{"compound": "rutile TiO2", "system": "Ti vacancy (V_Ti), N↑ − N↓ equivalent to 0 μB at q = -2 and 1 μB at q = -3, higher-lying local minimum at q = -3", "method": "HSE", "remark": "one charge is never the lowest (negative U); an unsure charge correction; depends on the cell's size; the host also self-traps holes; such energies were too low in their lab check", "vertical emission energy if radiative (hole capture at charge -3) [eV]": 2.15}
{"compound": "α-cristobalite SiO2(101) surface with 4.9 single silanol groups per nm²", "system": "band of the O-H stretch of OH bonded to Si (one mode per cell) at the reacting site after the step O-SiMe3* + SiCl4 → O-SiCl3* + SiMe3Cl (earlier: SiMe3(NMe2) binds at O-H and loses NMe2 as HNMe2), cell area 1.6 nm²", "method": "r2SCAN+rVV10", "remark": "such values missed their lab check in r2SCAN+rVV10; the product may have lower forms", "harmonic wavenumber [cm-1]": 3838, "anharmonic wavenumber (Morse estimate) [cm-1]": 3652, "harmonic wavenumber with D in place of H [cm-1]": 2795}
{"compound": "amorphous indium gallium zinc oxide with an atomic ratio of In:Ga:Zn = 1:4:1", "system": "Ga atom (bonded to 4 O; to 5 O without the defect; 2.73 Å from the defect) at interstitial H (charge +1; as a hydroxyl; nearest metals Ga at 2.3 Å, Zn at 2.4 Å, Zn at 2.4 Å, Ga at 2.7 Å and Ga at 3.0 Å)", "method": "HSE06 on r2SCAN geometries", "remark": "such values missed their lab check; a learned potential made the glass", "quadrupole coupling C_Q of ⁷¹Ga [MHz]": 27.3}
{"compound": "InP", "space_group": "F-43m", "system": "Fe replacing In at the coherent twin interface with (111) twin plane, rotational twin, charge state 0", "method": "r2SCAN (VASP)", "magnetic moment of Fe (on the site nearest the fault plane) [μB]": 3.60, "magnetic moment of Fe (far from the fault) [μB]": 3.60}